InRhCa₂Sr in P4/mmm; DFT (r2SCAN); net moment: 0.2 μB per atom
C₁₂H₂₂Cl₂MgN₁₀O₆ in P1̄; r²SCAN+rVV10; electron density of states mass: 7.8 m_e; effective density of conduction states at 300 K: 5.5e+20 per cm³; distance to the next conduction band: 0.04 eV; hole mass: 4.2 m_e; hole density of states mass: 6.7 m_e; effective density of valence states at 300 K: 4.4e+20 per cm³
VMnCs₂Br₆ in Fm3̄m; r²SCAN+U+rVV10; energy above hull: 47 meV/atom; density: 4.63 g/cm³
Pa₂CaF₁₁ in Ibam; DFT (r2SCAN); sizes of spin moments (with spin-orbit coupling, Pa): 0.33 μB; net spin moment (with spin-orbit coupling): 0.84 μB per formula unit
SnIn₂Au₆ in C2/m; DFT (r2SCAN); nearest neighbours (Au–Au): 2.79 Å; nearest neighbours (Au–In): 2.80 Å; nearest neighbours (Au–Sn): 2.81 Å
Ag₃MgBa₂ in Fmmm; DFT (r2SCAN); plasma frequency: 3.85 eV; rms Fermi velocity: 5.16 ×10⁵ m/s; resistivity times mean free path: 19.0 ×10⁻¹⁶ Ω m²; lowest plasma frequency: 2.97 eV; highest plasma frequency: 4.31 eV; resistivity times mean free path along best axis: 15.7 ×10⁻¹⁶ Ω m²
VPuSr₂O₆ in P2₁/c; r²SCAN+U; volume: 14 Å³ per atom
AlGaRh₂Mn₂Ti₂ in P4̄m2; DFT (r2SCAN); quadrupole coupling size (Al): 1.62 MHz; highest NQR line (Al): 0.479 MHz